{"compound": "Au₂Ag₃", "space_group": "P-1, No. 2", "method": "r²SCAN", "calculated bandgap [eV]": 0.0}